| Crystal | Space group | Method | Remark | Result | experiment |
|---|---|---|---|---|---|
| interface between AgMg(110) and LaOBr(001) | - | r2SCAN+rVV10 | - | interfacial spacing d 3.25 angstrom | - |
| cubic Ir(111) deposited on rhombohedral KNdTe2(10-14), coincidence cell 2 | - | r2SCAN+rVV10 | this method failed a lab check: work of separation | ideal work of separation (W_sep) 1.58 J m⁻² | - |
| cubic Ag(111) deposited on cubic ZrCoBi(110), coincidence cell 3 | - | r2SCAN+rVV10 | this method failed a lab check: work of separation | ideal work of separation (W_sep) 2.06 J m⁻² | - |
| orthorhombic KO(010) on a monoclinic ZrO2(11-1) substrate | - | r2SCAN+rVV10 with HSE06 band edges | - | VBO (film relative to the substrate) 1.85 eV; CBO (film relative to the substrate) 0.890 eV | - |
| AlN/Ga0.0625Al0.9375N heterostructure on AlN(10−10) | - | HSE06+SOC | - | CBO (second layer relative to the first layer) -0.127 eV; calculated band gap E_g of the first layer 5.64 eV; calculated band gap E_g of the second layer 5.46 eV | - |
| NbC(100) contact to single-layer α-In2Se3 (tetrahedral In down) | - | r2SCAN+rVV10 with HSE06 band edges | this method failed a lab check: a barrier's change between two contacts, against spectra | Schottky barrier Φ_n -0.00533 eV; Schottky barrier Φ_p 1.54 eV | - |
| tetragonal BaTiO3(110) on an orthorhombic CdP2(100) substrate | - | r2SCAN+rVV10 with HSE06 band edges | - | VBO (film relative to the substrate) -2.46 eV; CBO (film relative to the substrate) -1.29 eV | - |
| monolayer WS2 on CoSi2(110) | - | r2SCAN+rVV10 | - | unrelaxed work of separation W_sep 0.398 J m⁻²; height of the monolayer above the substrate surface 3.00 angstrom; work function Φ of the contact 5.01 eV; vacuum-level shift ΔE_vac upon sheet adsorption -0.315 eV | - |
| orthorhombic Gd3GaO6(110) on a rhombohedral RbErS2(0001) substrate | - | r2SCAN+rVV10 with HSE06 band edges | 4f levels left out | VBO (film relative to the substrate) -3.06 eV; CBO (film relative to the substrate) -0.895 eV | - |
| R-3m RbLuO2(10-14) on P21/c La2SiO5(100) | - | r2SCAN+rVV10 | - | ideal work of separation (W_sep) 1.28 J m⁻²; shortest interfacial contact distance 2.42 angstrom; dipole-induced potential shift at the interface -0.679 eV | - |
| cubic ZrB12(100)/monoclinic YTaO4(001) | - | r2SCAN+rVV10 with HSE06 band edges | this method failed a lab check: a barrier's change between two metals on one substrate | Schottky barrier Φ_n 1.01 eV; Schottky barrier Φ_p 4.62 eV | - |
| triclinic HfZrO4(001) [baddeleyite (001)] on a cubic SrO(100) substrate | - | r2SCAN+rVV10 with HSE06 band edges | - | VBO (film relative to the substrate) -0.505 eV; CBO (film relative to the substrate) 0.0881 eV | - |
| Sc3TaN4 | P63/mmc | r²SCAN | - | cell volume per atom 11.0 Å3/atom | - |
| Ge(110) contacted by Pb | - | r2SCAN with HSE06 band edges | - | Schottky barrier Φ_n 0.692 eV; Schottky barrier Φ_p -0.0392 eV | Pb on Ge: Schottky barrier for electrons 0.38 eV (300 K) |
| cubic YNiSb(100) deposited on tetragonal ThOTe(001) | - | r2SCAN+rVV10 | - | ideal work of separation (W_sep) 0.889 J m⁻²; shortest interfacial contact distance 2.55 angstrom; dipole-induced potential shift at the interface -0.536 eV | - |
| cubic CuAu3(100) deposited on cubic Cu(100) | - | r2SCAN+rVV10 | - | ideal work of separation (W_sep) 3.21 J m⁻²; shortest interfacial contact distance 2.45 angstrom; Φ(film) − Φ(substrate) 0.352 eV | - |